Computed values

A P substitutional on Te (P_Te) in antifluorite Rb₂Te [Fm3̄m, cubic] (1 in every 8 substituted) was studied in SevenNet-0 (machine-learned potential), where its energy of substitution equals 2.9 eV.
A Sn substitutional on Al (Sn_Al) in Zr₂AlN MAX phase (1 in every 8 substituted) was studied in LAK (remark: doubtful: it includes the strain energy of another functional's geometry), where its energy of substitution equals 0.0 eV.
Within r2SCAN, a Pb substitutional on In (Pb_In) (site 1 of 2) in In₂GaSb₃ [P3m1, trigonal] (1 in every 8 substituted) (remark: doubtful: it includes the strain energy of another functional's geometry) is found to have an energy of substitution of 1.1 eV.
Bi substituting for S in KLuS2 [C2/m] (under -1.5% of biaxial strain in the (10-10) plane, 1 in 18) was studied in PBEsol, where its energy of substitution equals 4.7 eV.
Within PBEsol, a Sb substitutional on S (Sb_S) in ordered HgS₀.₅Te₀.₅ [R3m, rhombohedral] (1 in every 7 substituted) is found to have an energy of substitution of 0.6 eV.
Ge substituting for Al (site 2 of 3) in GaAlN2 [P3m1] (1 in 12) was studied in TPSS (remark: doubtful: it includes the strain energy of another functional's geometry), where its energy of substitution equals 4.3 eV.
A P substitutional on Si (P_Si) in Ge₂Si [P2₁/m, monoclinic] (1 in every 8 substituted) was studied in LDA (remark: doubtful), where its energy of substitution equals 0.2 eV.
A P substitutional on O (P_O) in layered LiNbO₂ (1 in every 16 substituted) was studied in LDA, where its energy of substitution equals 6.6 eV.
Within PBEsol, In substituting for Au in Au2Cu [P-3m1] (1 in 18) (remark: doubtful) is found to have an energy of substitution of -0.2 eV.
S substituting for As (site 2 of 2) in Ga7As4Sb3 [R3] (1 in 8) was studied in PBE (remark: doubtful), where its energy of substitution equals -0.1 eV.
A Ge substitutional on Ga (Ge_Ga) (site 5 of 5) in InGa₅P₂As₄ [P3m1, trigonal] (1 in every 15 substituted) was studied in PBEsol, where its energy of substitution equals 1.2 eV.
A Ga substitutional on Zn (Ga_Zn) in Cu₂ZnSiSe₄ [I4̄, tetragonal] (1 in every 4 substituted) was studied in AM05 (remark: doubtful: it includes the strain energy of another functional's geometry), where its energy of substitution equals 1.2 eV.
Within rSCAN, a N substitutional on C (N_C) (site 4 of 5) in SiC [P3m1, trigonal] (1 in every 20 substituted) (remark: doubtful: it includes the strain energy of another functional's geometry) is found to have an energy of substitution of 0.0 eV.
Within PET-OMat-S (machine-learned potential), an Ag substitutional on Hg (Ag_Hg) in HgZn₂SeTe₂ [Cm, monoclinic] ((101̄0) biaxial strain ε∥ = +4.5% (ordered-cell indexing), 1 of 4 sublattice sites) is found to have an energy of substitution of 0.4 eV.
Within PBE, a Fe substitutional on Zn (Fe_Zn) (site 2 of 2) in MgCdZn₂O₄ [Cm, monoclinic] (1 in every 8 substituted) is found to have an energy of substitution of 1.1 eV.
An Al substitutional on Zn (Al_Zn) in hexagonal ZnS (1 in every 18 substituted) was studied in PBEsol, where its energy of substitution equals 1.1 eV.